Calculations on As on Si's site next to C on Si's site in alpha-quartz SiO2 (P3221) (charge 0, spin 1/2, about C1 symmetry, nucleus: O with 1 Si at 1.62 Å and 1 As at 1.81 Å, 1.81 Å from the atom with the most spin) with PBEsol on HSE06 geometries (remark: this charge is never the stable one) yield an isotropic ¹⁷O hyperfine coupling a of -105 MHz, an axial ¹⁷O hyperfine coupling b (A∥ = a + 2b) of -33.1 MHz, a quadrupole coupling eQVzz/h of ¹⁷O of -6.18 MHz and a net spin on the atom (in its Voronoi cell) of 0.200 electrons.
Calculations on substitutional chromium on the hafnium site (Cr_{Hf}) in m-HfO2 (charge -2, spin 2, about C1 symmetry, nucleus: O with 2 Hf at 1.97 to 2.08 Å and 1 Cr at 1.98 Å, 1.98 Å from the atom with the most spin) with HSE yield an isotropic ¹⁷O hyperfine coupling a of 0.58 MHz, an axial ¹⁷O hyperfine coupling b (A∥ = a + 2b) of 0.64 MHz, a quadrupole coupling eQVzz/h of ¹⁷O of 0.94 MHz, a field-gradient asymmetry η of 0.87, a net spin on the atom (in its Voronoi cell) of 0.042 electrons and a net s spin on the atom (in its PAW sphere) of -0.001 electrons.